| crystal | case | functional | remark | E_seg at the most stable site (reference: most stable site in bulk Mo, negative = bound) [eV] |
|---|---|---|---|---|
| Ru-decorated bcc Mo Σ11(113)[1-10] symmetric tilt GB | areal solute density 1.01 atoms/nm² | DFT (PBEsol) | the same calculation in r2SCAN missed its lab check | -1.01 |